First-principles data

Q: What does hybrid DFT (HSE06) give for a N substitutional on O (N(O)) in rutile SnO₂ in P4₂/mnm, No. 136 (in its lowest form at each charge) (remark: not checked against measurements)?
A: The relaxation volume of the defect with charge 0 is 3.0 Å3.

Q: What does ωB97M-V/SMD//B3LYP-D4 give for Ge–N bond scission in Ge(OH)₃-NHGe(OH)₃ (oxidized Ge nitride surface cluster) by aqueous H₂O₂ with retention of the O–O bond (3 further explicit waters, etchant at 1 mol/L, associative path) (remark: this method missed its lab check; the change with temperature is unreliable)?
A: The Δ‡G at 80 °C (greatest increase from the reactants or any preceding local minimum) is 70.5 kJ mol⁻¹ and the log10(k_Eyring/s⁻¹) per bond at 80 °C with 1 mol/L etchant is 2.4.

Task: estimate the scalar-relativistic Hartree-Fock result for an isolated neutral La–Lu atom pair (lowest electronic state found, relative to the separate atoms) (remark: not checked against measurements).
Answer: interaction energy at a separation of 1.5 Å 42.43 eV, interaction energy at a separation of 1.6 Å 29.53 eV, interaction energy at a separation of 1.8 Å 14.47 eV, interaction energy at a separation of 2 Å 6.916 eV, interaction energy at a separation of 2.2 Å 3.235 eV and interaction energy at a separation of 2.4 Å 1.254 eV

Task: estimate the one-shot HSE06 on r²SCAN+rVV10 orbitals and geometries result for a free-standing (10-10) film of 4 cation layers cut from hexagonal (P-3m1) La2O3 (indexed on a 3.9 × 3.9 × 6.1 Å cell, bare) (remark: this method missed its lab check; it may have no barrier to the lower form; only metastable; the k-mesh can miss a band edge).
Answer: IP (bulk VBM, higher-vacuum-level side) 6.29 eV and ionization energy (IE) from the bulk VBM to the lower of the two faces' vacuum levels 6.25 eV

Task: estimate the r²SCAN on r²SCAN+rVV10 geometries result for a free-standing (101) film of 6 cation layers cut from tetragonal (P42/nmc) ZrO2 (indexed on a 3.6 × 3.6 × 5.2 Å cell, bare, doped with 1 Ge for Zr per 45 Å² cell, dopants in the second cation layer) (remark: the same calculation in r2SCAN+rVV10 missed its lab check).
Answer: segregation energy from the film's middle (negative if favorable) -0.079 eV per Ge

Q: What does r²SCAN-D4//ωB97X-D3(BJ) give for the gas-phase dissociative electron attachment e⁻ + BClI2 → BClI + I⁻ (remark: not checked against measurements)?
A: The thermochemical threshold Eth(0 K) is 0.23 eV.

Q: What does DD-r²SCAN give for the Si-vacancy pair (Si(N)–V(N)) in beta-Si₃N₄ (on the N site with 3 Si neighbours at a mean 1.73 Å and the N site with 3 Si neighbours at a mean 1.74 Å, net spin 1 μB at charge +1 and 0 μB at charge 0, in a metastable form at charge 0)?
A: The mass-weighted lattice relaxation ΔQ between the +1 and 0 charge states is 1.59 amu^½ Å and the largest shift in atomic position between the relaxed +1 and 0 charge states is 0.21 Å.

Task: estimate the RPBE//r²SCAN+rVV10 result for the reaction SiMe2(tBu)(NMe2) → SiMe2(tBu)* + NMe2* (SiMe2(tBu)(NMe2) = (tert-butyl)(dimethylamino)dimethylsilane) on bare TiN(100) (1.16 nm² cell) (remark: r2SCAN+rVV10 missed its lab check on barriers).
Answer: ETS − EIS, with the adsorbed state as initial state (IS) 1.76 eV and ΔETS (vs. separated reactants) 2.57 eV

Task: estimate the ωB97M-V//ωB97X-D3(BJ) result for the gas-phase dissociative ionization e⁻ + GaMe2Ph → GaMe2 + Ph⁺ + 2 e⁻ (remark: not checked against measurements).
Answer: thermochemical threshold Eth(0 K) 11.82 eV

Task: estimate the hybrid DFT (HSE06) result for the O-O pair (Oᵢ–Oᵢ) in β-Ga₂O₃ in C2/m, No. 12 (in its lowest form at each charge) (remark: not checked against measurements).
Answer: lowest eigenvalue of the elastic dipole tensor in charge state -2, with the Fermi level at the VBM (positive for lattice expansion) 7.4 eV, intermediate principal component of the defect elastic dipole in charge state -2, Fermi energy at the valence-band maximum, positive for a defect that expands the host 19.0 eV and highest elastic dipole principal value for the defect with charge -2, Fermi level at the top of the valence band (expansion positive) 26.7 eV

Task: estimate the PBE0-D3(BJ)/SMD//B3LYP-D4 with no outer waters result for the aqueous conversion of [Ga(NH3)3(H2O)3]³⁺ (octahedral, singlet) to [Ga(NH3)3(H2O)2]³⁺ (trigonal bipyramidal, singlet) (balanced by liquid water) (remark: not checked against measurements).
Answer: Gibbs energy change under standard-state conditions at 25 °C 13.8 kJ mol⁻¹

Task: estimate the binary-encounter-Bethe (BEB) theory on Hartree-Fock orbitals with an ωB97M-V threshold result for gaseous Hmmp (name: 1-methoxy-2-methyl-2-propanol) (remark: not checked against measurements).
Answer: Maxwellian EII rate coefficient at kT_e = 2 eV 1.8e-16 m³/s, Maxwellian EII rate coefficient at kT_e = 3 eV 1.8e-15 m³/s, Maxwellian EII rate coefficient at kT_e = 5 eV 1.5e-14 m³/s and Maxwellian EII rate coefficient at kT_e = 10 eV 9.1e-14 m³/s